| Crystal | Symmetry | Theory | Result |
|---|---|---|---|
| Mn2TlRb3Cl9 | P-3m1, trigonal | r²SCAN+U+rVV10 | nearest neighbours (Mn–Cl) 2.47 Å; nearest neighbours (Tl–Cl) 2.76 Å; nearest neighbours (Rb–Cl) 3.61 Å |
| Fe2As3 | R-3c, rhombohedral | DFT-r2SCAN | log moment slope with log volume 2.50; hydrostatic bulk modulus 102 GPa |
| CoFeCrGe | Imm2, orthorhombic | DFT-r2SCAN | elastic constant (C11) 306 GPa; elastic constant (C12) 49.0 GPa; elastic constant (C13) 126 GPa; elastic constant (C22) 312 GPa; elastic constant (C23) 159 GPa; elastic constant (C33) 228 GPa |
| Ti3V | Fm-3m | DFT-r2SCAN | electrons per atom (filled shells, Ti 3d) 3.0; band centre from the Fermi level (filled shells, Ti 3d) -1.06 eV; electrons per atom (filled shells, V 3d) 3.9; band centre from the Fermi level (filled shells, V 3d) -1.23 eV |